We ran r²SCAN+rVV10 on rescaled rev-vdW-DF2 geometries on C absorbed interstitially just under the (110) surface of Rh (1.6 C atoms/nm², most stable site up to 2.15 Å deep) (remark: the same calculation in rev-vdW-DF2 missed its lab check on pure metals) and found that its absorption energy (C taken from gaseous CH4 minus 2 H2, negative if exothermic) is 1.89 eV and its energy relative to C on the surface is 0.67 eV.
We ran DFT-LDA on TiO2 in the brookite structure with substitution of 1 Ce for Ti per 8 f.u. (stress-free) (remark: the same calculation in r2SCAN+rVV10 missed its lab check; these methods wrongly put other TiO2 phases below rutile; the brookite cell's phonons weren't tested) and found that its energy relative to the rutile phase is -60.1 meV per formula unit.
We ran r²SCAN on an O atom (bonded to 1 Ga and 2 Zn; 3.11 Å from the defect) at an O vacancy holding one H (charge -1; as H on metal; the missing O was bonded to 2 Ga and 2 Zn; nearest metals Ga at 1.8 Å, Zn at 2.6 Å, Zn at 2.8 Å, Zn at 3.3 Å and Zn at 3.4 Å) in Ga-Zn-O in the amorphous phase (Ga:Zn at. ratio 1:2) (remark: such values missed their lab check; a learned potential made the glass; metals trap two of the electrons, and in HSE06 such forms are almost never as stable as charge +1; includes a lasting rearrangement of the glass) and found that its quadrupole coupling C_Q of ¹⁷O is 4.77 MHz and its field-gradient asymmetry η is 0.78.
When polar orthorhombic (Pca21) Hf0.5Zr0.5O2 with Ba on 3.12% of the cation sites and compensating vacancies on 1.56% of the O sites ((001) film at 0% biaxial strain, one quasi-random Zr16Hf15BaO63 cell) is calculated with r²SCAN+rVV10, the effective coordination number of Ba is 7.0, the mean bond length of Ba is 2.596 Å, the effective coordination number of Hf is 6.7, the mean bond length of Hf is 2.129 Å, the effective coordination number of Zr is 6.6 and the mean bond length of Zr is 2.144 Å.
We ran transition-state theory on r²SCAN+rVV10 on one N2 molecule in SiO2 (amorphous) (at one cell's bottleneck, in a ring of 7 Si and 7 O atoms, centred 2.08 Å from the nearest atom of the undisturbed glass, closest contact N to O 2.65 Å) (remark: not checked against measurements; a learned potential made the glass; uncertain by an order of magnitude or more) and found that its log10 of the permeability in mol/(m s Pa) (that cell's, dilute gas, 25 °C) is -29.4, its log10 of the permeability in mol/(m s Pa) (that cell's, dilute gas, 200 °C) is -24.1, its log10 of the permeability in mol/(m s Pa) (that cell's, dilute gas, 400 °C) is -21.4 and its log10 of the permeability in mol/(m s Pa) (that cell's, dilute gas, 900 °C) is -18.5.
We ran RPBE at r²SCAN's lattice on the carbon–carbon complex (C_O–C_O) in monoclinic gallia (charge +2, at a 3-fold site of O, C1 symmetry, local vibrational mode: the only one, mainly a stretch of C-C) (remark: its lab check passed, but had no case like this) and found that its harmonic wavenumber is 1871 cm-1.
When Bi substituting for As at an intrinsic stacking fault (ISF) on (111) in indium(III) arsenide in F-43m (charge 0, relative to its site in the bulk) is calculated with HSE06 on r²SCAN geometries (VASP) (remark: not checked against measurements), the site energy (0.4 Å from the fault's middle towards the anion face, in hexagonal stacking) is -0.005 eV and the site energy (3.1 Å from the fault's middle towards the cation face, in hexagonal stacking) is -0.005 eV.
We ran r²SCAN with HSE06 band edges on interstitial aluminum in beta-trisilicon tetranitride (remark: a lower state may be missing; the guest may have taken a host atom's site; the host's gap may be too narrow) and found that its transition level above valence band (+1/0) is 3.07 eV, its transition level below conduction band (+1/0) is 2.69 eV, its transition level above valence band (0/-1) is 4.24 eV, its transition level below conduction band (0/-1) is 1.53 eV, its transition level above valence band (-1/-3) is 5.00 eV and its transition level below conduction band (-1/-3) is 0.77 eV.
When gaseous SiI(OMe) (name: iodo(methoxo)silicon) is calculated with B2GP-PLYP-D3(BJ)//ωB97X-D3(BJ) (remark: not checked against measurements), the vertical ionization energy is 8.92 eV, the adiabatic ionization energy is 8.57 eV, the vertical electron affinity is 0.35 eV, the adiabatic electron affinity is 0.78 eV and the anion vertical detachment energy is 1.18 eV.
We ran ωB97M(2)//PBE0-D3(BJ) on the gas-phase reaction Sc(NiPr2)3 → Sc(NiPr2)2 + NiPr2 (remark: not checked against measurements) and found that its bond dissociation enthalpy at 298 K is 383.5 kJ/mol.
We ran binary-encounter-Bethe (BEB) theory on Hartree-Fock orbitals with an ωB97M-V threshold on gaseous InH3(SMe2) (name: (dimethyl sulfide)trihydridoindium) (remark: not checked against measurements) and found that its peak total electron-impact ionization cross section is 14.6 Å² and its electron energy at the peak of the ionization cross section is 70 eV.
We ran r²SCAN+rVV10 on a free-standing (001) film of 6 cation layers cut from polar orthorhombic (Pca21) ZrO2 (polar axis c, with 4 H2O taken up on each face per 27 Å² cell, faces named by its polarization as cut) (remark: not checked against measurements) and found that its energy of the crystal that it was cut from relative to the bulk monoclinic (P21/c) phase is 34.8 meV per cation.